Computed values

- atomic O adsorbed on TiN(111), with a full layer of F in the places of the next N, coverage 1.08 per nm²: RPBE (remark: an idealized termination; a bond of the surface opens) shortest bond from adsorbate O to surface Ti 1.95 Å